DFT results

When ZrB12(210) in Fm-3m is calculated with r2SCAN, the surface energy σ is 2.88 J m-2.

When 4H-InN(0001) is calculated with r2SCAN, the surface energy σ is 2.13 J m-2.

When Sr2Br3F13(1-11) in P-1 is calculated with r2SCAN, the surface energy σ is 0.11 J m-2.

We ran r2SCAN on the (331) surface of LuRh2In in Fm-3m and found that its surface energy σ is 1.70 J m-2.

When ordered IrSb2.25As0.75(02-21) in R3 is calculated with r2SCAN (remark: may be polar), the surface energy σ is 1.04 J m-2.

When the (102) surface of PbBi2Te2Se2 in Pnma is calculated with r²SCAN+rVV10, the surface energy σ is 0.37 J m-2.

We ran r2SCAN on GeO2(001) in Pmn21 and found that its surface energy σ is 1.06 J m-2.

When WBi4Ag2O10(201) in Pc is calculated with r²SCAN+rVV10, the surface energy σ is 0.82 J m-2.

We ran r²SCAN+rVV10 on ordered Na0.5Li0.5Te3(11-22) in P3m1 and found that its surface energy σ is 0.31 J m-2.

When BeNaB4(061) in Cmcm is calculated with r²SCAN+rVV10, the surface energy σ is 1.28 J m-2.

We ran r2SCAN on the (11-20) surface of NbW3 in R-3m and found that its surface energy σ is 3.24 J m-2.

When Cr4AlNaO8(100) in F-43m is calculated with r²SCAN+U (remark: may be polar), the surface energy σ is 1.30 J m-2.